DFT results

hexagonal C₂PZr₃ in P6₃/mmc, #194 | HSE12s | calculated electronic band gap 0.00 eV
tetragonal PtRu₂Ta in I4̄m2, #119 | DFT (PBEsol) | density of states N(E) averaged over approximately EF ± 0.2 eV 0.657 states/eV per atom | avg. Fermi velocity vF 3.964 10⁵ m/s | G_VRH 172.5 GPa | Hill-averaged Young's modulus 435.7 GPa | C11 450.8 GPa | C12 252.6 GPa
TaZrCN in P63mc | DFT (PBEsol) | density of states N(E) averaged over approximately EF ± 0.2 eV 0.257 states/eV per atom | G_VRH 168.1 GPa | Hill-averaged Young's modulus 421.6 GPa | C11 495.9 GPa | C12 172.5 GPa | C13 161.7 GPa
Ta6Te3S in Amm2, -3% uniaxial strain along [010], other dimensions held | r²SCAN+D3(BJ) (remark: without LO-TO splitting) | highest Γ-point phonon frequency 302 cm-1